Calculated properties

According to PET-MAD corrected by r2SCAN+U, by classical dynamics, tetragonal BaSnF₄ (element: F, temperature: 800, vacancies: 0) has a log₁₀ D*_F (800 K, perfect crystal, MD with DFT-corrected potential, value or upper limit) of -5.48 cm²/s, a logarithm of the fluorine ion conductivity (or its upper limit) in the pristine crystal at 800 K of -0.23 log₁₀ of S/cm and an Arrhenius barrier E_act for F diffusion in the ideal crystal, by MD with a DFT-corrected force field of 0.43 eV.
According to PET-MAD corrected by r2SCAN+U, by classical dynamics, monoclinic rubidium lead bismuth fluoride (RbPbBiF₆) in Cm (element: F, temperature: 800, vacancies: 0) has a log₁₀ D*_F (800 K, perfect crystal, MD with DFT-corrected potential, value or upper limit) of -4.82 cm²/s, a logarithm of the fluorine ion conductivity (or its upper limit) in the pristine crystal at 800 K of 0.23 log₁₀ of S/cm and an Arrhenius barrier E_act for F diffusion in the ideal crystal, by MD with a DFT-corrected force field of 0.27 eV.